TaIr4Al5 [P4/mmm, No. 123] by GGA-PBEsol → density of states within about 0.4 eV of the Fermi level 0.271 states/eV per atom
LaFeCN [P4/nmm, No. 129] by GGA-PBEsol → density of states within about 0.4 eV of the Fermi level 0.420 states/eV per atom
SrCaAuAl [Amm2] by HSE → density of states within about 0.4 eV of the Fermi level 0.638 states/eV per atom
Hf5ZrTi2N4 [P1, No. 1], neutral Hf on the Ti site (Hf_Ti), calculated in a cell of 36 atoms by HSE → density of states within about 0.4 eV of the Fermi level 0.338 states/eV per atom
LaPd4Sn2 [I4/mcm, No. 140] by HISS → density of states within about 0.4 eV of the Fermi level 0.389 states/eV per atom
La2Ni4AsPN2 [Amm2, No. 38] by GGA-PBEsol → density of states within about 0.4 eV of the Fermi level 0.668 states/eV per atom, energy of mixing from LaNi2AsN and LaNi2PN in the Cmcm structure -0.370 meV/atom
MgPd5Te [P4/mmm, No. 123], Se replacing Te (Se_Te), 1 of 4 replaced by HSE → density of states within about 0.4 eV of the Fermi level 0.223 states/eV per atom
HfTiRh6 [P4/mmm], neutral Hf vacancy, 32-atom cell by HSE → density of states within about 0.4 eV of the Fermi level 0.651 states/eV per atom
Sc3Ru2In3 [P31m, No. 157], neutral In self-interstitial (In_i), calculated in a cell of 24 atoms by vdW-DF3-opt2 → density of states within about 0.4 eV of the Fermi level 0.695 states/eV per atom
Ni2Cu4Al9 [P-3m1, No. 164], Cd replacing Cu (Cd_Cu) (next to 8 Al and 3 Ni), 1 of 12 replaced by r²SCAN+rVV10+SOC → density of states within about 0.4 eV of the Fermi level 0.222 states/eV per atom
RhAu2Bi4 [C2/m, No. 12], neutral Rh on the Au site (Rh_Au) (next to 2 Au and 6 Bi), calculated in a cell of 28 atoms by r²SCAN+SOC → density of states within about 0.4 eV of the Fermi level 0.473 states/eV per atom
Hf2Ta2C3N [Pmmm], neutral C vacancy (next to 4 Hf and 2 Ta), 32-atom cell by mBEEF → density of states within about 0.4 eV of the Fermi level 0.269 states/eV per atom
Mo6Cr7 [R-3m, No. 166] by r²SCAN → density of states within about 0.4 eV of the Fermi level 1.052 states/eV per atom, shear modulus (Hill average) 76.53 GPa, Young's modulus (Hill average) 209.9 GPa, elastic constant C11 387.5 GPa, elastic constant C12 244.8 GPa, elastic constant C13 189.1 GPa
In2Au2Sn3 [I4mm, No. 107] by HSE → density of states within about 0.4 eV of the Fermi level 0.351 states/eV per atom
La6AuIn2 [P-62m, No. 189] by r²SCAN → density of states within about 0.4 eV of the Fermi level 1.251 states/eV per atom
ScMoB2 [Amm2, No. 38], neutral Sc on the Mo site (Sc_Mo), calculated in a cell of 28 atoms by vdW-DF3-opt1 → density of states within about 0.4 eV of the Fermi level 0.432 states/eV per atom